DFT results

Within HISS, oxygen interstitial near the heterointerface of an amorphous Al2O3 film on amorphous InGa3Zn2O8 (6.4 Å into the amorphous InGa3Zn2O8 from interface 2, bonded to 1 O at charge +2, bonded to 1 Ga + 2 In + 1 Zn at charge -2) (remark: one site in one model; a metastable level in HSE06; the glass itself may hold the carrier; the defect moves or rebonds away from this site; the same calculation in HSE06 missed its lab check) is found to have a thermodynamic charge-state transition energy (0/-1) measured from the valence band top of amorphous InGa3Zn2O8 of 2.84 eV.
vacant O site near the boundary between non-crystalline HfO2 and non-crystalline InGa3Zn2O8 (2.5 Å into the amorphous InGa3Zn2O8 from interface 1) was studied in TASK (remark: one site in one model; a metastable level in HSE06; the same calculation in HSE06 missed its lab check), where its thermodynamic charge-state transition energy (+1/0) measured from the valence band top of amorphous InGa3Zn2O8 equals 1.69 eV.